amorphous GeSe2 network, reaction Se-Se + CH3OH → Se-OCH3 + H-Se of one molecule with one Se-Se bond, at one 2.35 Å bond picked as typical, with the attacked Se bonded to 1 Se and 1 Ge, and the leaving Se to 1 Se and 1 Ge at an angle of 97° to the bond, in the product / r2SCAN+rVV10 (remark: a learned potential made the glass) / q_Bader(attacked Se) 0.22 e / partial charge (Bader) on the leaving Se -0.20 e / net Bader charge on the reacting molecule's O -1.02 e / atoms-in-molecules (AIM) net charge of the transferred hydrogen -0.02 e